interfacial Zn in the Cu(111)/Ta-TaN(0001) coincidence interface (Ta-terminated TaN, WC structure type), energetically preferred site, 0.66 nm² of interface per solute atom, 4:3 surface cells matched at 30°, mismatch strain of -0.6% and -0.6% taken up by TaN by r²SCAN (remark: an idealized interface, with no sites tried inside the TaN) => nearest Cu neighbour distance from the Zn solute 2.37 Å, nearest Ta neighbour distance from the Zn solute 2.85 Å, atoms-in-molecules (AIM) charge of the Zn solute atom 0.01 e, volume of the Voronoi polyhedron around the Zn solute 12.5 Å³
Zn at the coincidence interface of Cu(111) with Si-terminated 3C-SiC(111), most stable site, one solute atom per 0.72 nm², matched at 13:9 surface cells, rotated by 13.9°, SiC strained by -1.4% and -1.4% by r²SCAN (remark: an idealized interface, with no sites tried inside the SiC) => nearest Cu neighbour distance from the Zn solute 2.52 Å, atoms-in-molecules (AIM) charge of the Zn solute atom 0.24 e, volume of the Voronoi polyhedron around the Zn solute 11.8 Å³